clean monoclinic HfO2(001) surface, surface Hf atom (bonded to 5 O, and to F of the adsorbate; 0.9 Å below the adsorbate-free surface's top heavy atom; one of 2 alike) beside reacted XeF2 (split into Xe (on Hf) and 2 × F (on Hf)), coverage 0.95 per nm²; r2SCAN+rVV10 (remark: the surface is metastable, as it has a lower form; other products may be lower); shortest Hf–O bond: 1.98 Å; longest Hf–O bond length: 2.25 Å; r(Hf_surf–F_ads): 2.16 Å